Calculated properties

Task: estimate the r2SCAN on HSE06 geometries result for a pair made of a W substitutional on Hf and a Mg substitutional on Hf in baddeleyite-type HfO₂ (charge -2, spin 1, about C1 symmetry, nucleus: O with 1 Hf at 1.99 Å, 1 W at 2.00 Å and 1 Mg at 2.03 Å, 2.0 Å from the atom with the most spin) (remark: in a test radical the isotropic part was over 25% off the all-electron value).
Answer: ¹⁷O Fermi contact term -3.23 MHz and anisotropic ¹⁷O hyperfine coupling constant b (A∥ = a + 2b) -2.13 MHz

Task: estimate the harmonic transition-state theory on optB88-vdW//rev-vdW-DF2 result for the reaction (CH3)3CNH2* → CH3C(CH2)(CH3)NH2* + H* on Mo(110) precovered with 1.7 PhEt per nm² (1.75 nm² cell, PhEt: ethylbenzene) (remark: the same calculation in rev-vdW-DF2 missed its lab check on clean surfaces' barriers; the layer rearranges into a higher form than its reference, and a lower one may exist; the search may have missed a lower arrangement of the layer; any barrier to entering the layer is left out; may be too fast, as any rise to the separated fragments isn't counted).
Answer: common logarithm of the reaction probability per surface collision from the gas phase at 300 °C, layer blocking not included -1.6

Q: What does PBEsol on HSE06 geometries give for a pair made of a vacant Si site and a Sn substitutional on Ge in zinc-blende SiGe (an ordered alloy, charge -1, spin 1/2, about Cs symmetry, nucleus: Si with 4 Ge at 2.39 to 2.41 Å, 2.41 Å from the atom with the most spin, mean of 2 alike) (remark: sensitive to the k-mesh)?
A: The net unpaired spin inside the atomic Voronoi polyhedron is 0.030 electrons.

Task: estimate the DLPNO-CCSD(T)/CBS//B3LYP-D4 plus ωB97M-V/SMD solvation result for the aqueous reaction Si(NH2)3(SiH3) + H2O → Si(OH)(NH2)3 + SiH4 (undissociated molecules at 1 mol/L in pure water, no explicit solvent) (remark: checked against only a few measurements).
Answer: ΔG at 25 °C -122.6 kJ mol⁻¹